Calculated properties

When a C atom (bonded to 3 H and S) of intact adsorbed MeSH on bare RuAl(110) (coverage 1.00 per nm²) is calculated with PBEsol ΔSCF on r2SCAN+rVV10 geometries (remark: its lab check passed, but had no case like this; at best metastable, as a reacted form is lower), the C 1s BE (vs. E$_{F}$, one-point calibration to experiment) is 284.98 eV.
When a C atom (in CH4, which has no bond to the surface; bonded to 4 H) of reacted AlMe2(OiPr) (split into C4H10AlO (on Ru) and CH4 (with H from the slab, with no bond to the surface)) on Ru(0001) surface with a monolayer of hydrogen adsorbed at fcc hollow sites (surface coverage 0.99 nm⁻²) is calculated with RPBE ΔSCF on r2SCAN+rVV10 geometries (remark: its lab check passed, but had no case like this; other products may be lower; the hole is probably overscreened in this small cell), the C 1s BE (vs. E$_{F}$, one-point calibration to experiment) is 284.66 eV.
We ran PBEsol ΔSCF on r2SCAN+rVV10 geometries on a C atom (bonded to 3 H and N) of intact adsorbed MeNH2 on clean Si-Co-Si trilayer-terminated CoSi$_{2}$(111) (surface coverage 0.91 nm⁻²) (remark: its lab check passed, but had no case like this) and found that its C 1s BE (vs. E$_{F}$, one-point calibration to experiment) is 286.16 eV.
We ran RPBE ΔSCF on r2SCAN+rVV10 geometries on a C atom (bonded to 3 H and N; one of 2 alike) of intact adsorbed Me2NNH2 on bare Cu(111) (coverage 1.14 per nm²) (remark: its lab check passed, but had no case like this; the hole is probably overscreened in this small cell) and found that its C 1s BE (vs. E$_{F}$, one-point calibration to experiment) is 286.34 eV.
We ran RPBE ΔSCF on r2SCAN+rVV10 geometries on a C atom (bonded to H and 2 O) of intact adsorbed HCOOH on TiN(100) (clean surface) (surface coverage 0.86 nm⁻²) (remark: its lab check passed, but had no case like this; at best metastable, as a reacted form is lower) and found that its C 1s BE (vs. E$_{F}$, one-point calibration to experiment) is 287.33 eV.
When a C atom (in C6H15O3Si; bonded to 2 H, O and C; one of 3 alike) of the adsorbed product of the step N-H* + Si(OEt)4 → N-Si(OEt)3* + EtOH on β-Si3N4(0001) with 6.0 NH2 and 6.0 NH per nm² (coverage 0.67 per nm²) is calculated with r2SCAN ΔSCF on r2SCAN+rVV10 geometries (remark: its lab check passed, but had no case like this; the product may have lower forms), the C 1s XPS binding energy referred to the vacuum level of the surface before adsorption and calibrated to a single measured peak is 290.93 eV.
When a C atom (bonded to 3 H and C; C-C 1.51 Å) of gaseous N,N'-diisopropylacetamidine (HiPr-amd) (free molecule) is calculated with HSE06 ΔSCF on r2SCAN+rVV10 geometries, the E$_{B}$(C 1s) (E$_{vac}$ = 0, calibrated to one experimental line) is 290.79 eV and the C 1s core-level shift with respect to C bound to 4 H atoms in gaseous CH$_{4}$ is -0.05 eV.
We ran r2SCAN ΔSCF on r2SCAN+rVV10 geometries on a C atom (bonded to H and 2 C, and to 2 W of the surface; one of 2 alike) of intact adsorbed aniline on bare W(110) (coverage 0.88 per nm²) (remark: its lab check passed, but had no case like this) and found that its C 1s BE (vs. E$_{F}$, one-point calibration to experiment) is 284.59 eV.